Simulation summary

Q: What does r²SCAN+D3(BJ) give for HfTa2SnSe8 (P2/m, monoclinic)?
A: The E_form is -0.94 eV atom⁻¹.

Q: What does DFT-LDA give for K2NiF4-type Sr2RuO4?
A: The E_form is -2.48 eV atom⁻¹.

Q: What does BEEF-vdW give for Hf4NiPd7Sn4 (P-43m, cubic)?
A: The E_form is -0.63 eV atom⁻¹.

Q: What does DFT (PBEsol) give for Ba2SeS3 (P1, triclinic)?
A: The E_form is -1.47 eV atom⁻¹.